Calculated properties

With r²SCAN+rVV10, we obtain for the reaction Mo(PhEt)(PhEt·H)* + H2 → Mo(PhEt·H)(H2)* + PhEt (with the co-reactant's H-H bond parted) on amorphous SiO2 with 4.1 OH per nm², carrying the product of O-H* + Mo(PhEt)2 → O-Mo(PhEt)(PhEt·H)* (1.45 nm² cell) (remark: not checked against measurements; one patch of a glass that a learned potential made; the precursor's own reaction is doubtful; the slab has a lower form) an overall reaction energy, separated reactants to separated products (annealed surface) of 1.37 eV.
Calculations on SiI3OC(CH3)(CHC(CH3)(O))_ad → SiI2OC(CH3)(CHC(CH3)(O))_ad + I_ad on RuSi(110) (CsCl prototype, Ru/Si termination) with optB88-vdW//rev-vdW-DF2 (remark: not checked against measurements; a lower, chelated state may have been missed) yield a reaction energy at infinite separation of the adsorbed species of -1.72 eV.
Calculations on the decomposition of surface-bound CH3C(O)CC(CH)O to surface-bound CH2C(O)CC(CH)O and hydrogen adatom on Mo(110) with r²SCAN+rVV10//rev-vdW-DF2 (remark: not checked against measurements) yield a reaction energy at infinite separation of the adsorbed species of -0.07 eV.
Calculations on the reaction BHOC(CH3)(CHC(CH3)(O))* → acac* + BH* on Cu(111) (acac: acetylacetonate) with rev-vdW-DF2 (remark: not checked against measurements) yield a reaction energy at infinite separation of the adsorbed species of 0.80 eV.
With r²SCAN+rVV10//rev-vdW-DF2, we obtain for the reaction CH2NH* → CH2N* + H* on Al/Sc-terminated Al3Sc(111) (remark: not checked against measurements) a reaction energy at infinite separation of the adsorbed species of 0.15 eV.
With optB88-vdW//rev-vdW-DF2, we obtain for the reaction Mo(CH3NCH2)(N(CH3)2)* → Mo(N(CH3)2)* + CH3NCH2* on Si-terminated Mo3Si(110) (remark: this method puts whole depositions too far uphill) a reaction energy at infinite separation of the adsorbed species of 0.56 eV.
Calculations on the reaction N-H* + MoCl5 → N-MoCl4* + HCl (first ligand exchange) on beta-Si3N4 (0001) surface, 6.0 NH2/nm² + 6.0 NH/nm² (1.50 nm² cell) with rev-vdW-DF2//r²SCAN+rVV10 (remark: not checked against measurements; other bonds change too) yield an energy of the separated products relative to the separated reactants of -1.60 eV.
With RPBE//rev-vdW-DF2, we obtain for the reaction C2H2* → 2 CH* on Al-terminated θ-CuAl2(001) (remark: not checked against measurements) a reaction energy at infinite separation of the adsorbed species of -0.84 eV.
Calculations on the reaction Al(EtCp)* → Al* + (EtCp)* on Al/Ni-terminated NiAl(110) with optB88-vdW//rev-vdW-DF2 (remark: this method puts whole depositions too far uphill) yield a reaction energy at infinite separation of the adsorbed species of 1.43 eV.
Calculations on the reaction Zr(NMe2)4 → Zr(NMe2)3* + NMe2* (Zr(NMe2)4 = tetrakis(dimethylamido)zirconium) on a-Al2O3 (7.2 OH/nm²) (1.11 nm² cell) with optB88-vdW//r²SCAN+rVV10 (remark: not checked against measurements; one patch of a glass that a learned potential made; other bonds change too; the slab has a lower form) yield an E(adsorbed products) − E(separated reactants), with the surface annealed of -1.57 eV.
With RPBE//rev-vdW-DF2, we obtain for the decomposition of surface-bound BF2 to surface-bound BF and fluorine adatom on W(110) (remark: not checked against measurements) a reaction energy at infinite separation of the adsorbed species of -0.53 eV.
With r²SCAN+rVV10, we obtain for the reaction AcOH → OAc* + H* (by O-H scission; AcOH = acetic acid) on Cu2O(100) with 5.6 bridging OH per nm² (a model of copper's native oxide) (1.43 nm² cell) (remark: not checked against measurements) a reaction energy with the products still adsorbed, referenced to the separated reactants of -0.54 eV.
Calculations on the reaction TaNBr* → TaN* + Br* on N-terminated ε-TaN(10-11) with rev-vdW-DF2 (remark: this method puts whole depositions too far uphill) yield a reaction energy at infinite separation of the adsorbed species of 0.06 eV.
With RPBE//rev-vdW-DF2, we obtain for the surface reaction AlH(CH3)2(ads) + TaI5(ads) → AlH(CH3)2I(ads) + TaI4(ads) on Al-terminated Al3Ta(110) (remark: this method puts whole depositions too far uphill) a reaction energy at infinite separation of the adsorbed species of -1.12 eV.
Calculations on the reaction RhCp(CO)* → Rh(Cp)* + CO* on Rh(211) with RPBE//rev-vdW-DF2 (remark: this method puts whole depositions too far uphill) yield a reaction energy at infinite separation of the adsorbed species of -0.25 eV.
Calculations on the decomposition of surface-bound CH3CC to surface-bound CH2CC and hydrogen adatom on Ru(10-11) with rev-vdW-DF2 (remark: not checked against measurements) yield a reaction energy at infinite separation of the adsorbed species of -0.06 eV.
Calculations on the reaction Si-O + HF → Si-F + H-O of one molecule with one Si-O bond in hydrogen-free silicon oxycarbide glass with 9 atomic percent carbon (simulated as Si42C10O64) (at one 1.68 Å bond picked for a low product, with the attacked Si bonded to 3 O and 1 C, and the leaving O to 2 Si at an angle of 125° to the bond) with r²SCAN on r²SCAN+rVV10 geometries (remark: the same calculation in r2SCAN+rVV10 missed its lab check on reaction energies; the glass is a bond-switching model) yield a product-state energy with the free molecule plus empty glass as the zero of energy (negative = more stable) of -1.79 eV.
Calculations on the reaction O-H* + Ru(dmbd)(CO)3 → O-Ru(CO)3(dmbd·H)* (Ru(dmbd)(CO)3 = tricarbonyl(2,3-dimethylbutadiene)ruthenium) on a-HfO2 (6.7 OH/nm²) (1.19 nm² cell) with rev-vdW-DF2//r²SCAN+rVV10 (remark: not checked against measurements; one patch of a glass that a learned potential made) yield an E(adsorbed products) − E(separated reactants), with the surface annealed of 0.20 eV.
Calculations on the reaction Ti(N(CH3)2)2(NH3)* → Ti(N(CH3)2)2(NH2)* + H* on N/Ti-terminated TiN(100) with RPBE//rev-vdW-DF2 (remark: this method puts whole depositions too far uphill) yield a reaction energy at infinite separation of the adsorbed species of -0.21 eV.
Calculations on the surface reaction SiClN(CH3)2_ads → N(CH3)2_ads + SiCl_ads on tetragonal MoSi2(112), Si termination with RPBE//rev-vdW-DF2 (remark: not checked against measurements; the surface itself rearranges) yield a reaction energy at infinite separation of the adsorbed species of -0.23 eV.
With RPBE//rev-vdW-DF2, we obtain for the elementary step Co(CH3NC(CH2)NCH3)_ad → Co_ad + CH3NC(CH2)NCH3_ad on silicon-terminated CoSi2(111) (remark: this method puts whole depositions too far uphill) a reaction energy at infinite separation of the adsorbed species of -0.40 eV.
Calculations on the reaction MoO(OH)Cl2* → MoO(OH)Cl* + Cl* on Mo/N-terminated β-Mo2N(001) with RPBE//rev-vdW-DF2 (remark: this method puts whole depositions too far uphill) yield a reaction energy at infinite separation of the adsorbed species of 0.20 eV.
Calculations on the reaction H(g) + H* → H2(g) (abstraction by a radical) at a surface Ge atom next to Si on Si(001) surface with a 2×1 surface unit cell and H termination (2.36 nm² cell) with HSE06-D3(BJ)//r²SCAN+rVV10 (remark: not checked against measurements) yield an energy of the separated products relative to the separated reactants of -1.36 eV, an E(adsorbed products) − E(separated reactants), before desorption of -1.40 eV and a desorption energy of the gaseous product of 0.05 eV.
Calculations on the etch step *PtF + *F → PtF2(g) (the Pt is an adatom, and takes F from the terrace) on Pt(111) + 3.7 F nm⁻² (terrace) (1.07 nm² cell) with RPBE//r²SCAN+rVV10 (remark: not checked against measurements; its electronic state is in doubt) yield a ΔE_rxn with the product adsorbed in its lowest-energy form found of -0.05 eV.